crystal, system, theory, remark, ¹⁴N nuclear quadrupole coupling constant [MHz], EFG asymmetry parameter η
beta-Si3N4, "O–Ge defect pair (O_i–Ge_Si), charge -1, spin 1/2, about C1 symmetry, nucleus: N with 2 Si at 1.71 to 1.78 Å and 1 Ge at 1.82 Å, 2.17 Å from the atom with the most spin", HSE06 hybrid DFT, "this charge is never the stable one; the sign means little, as η is near 1", 1.60, 0.95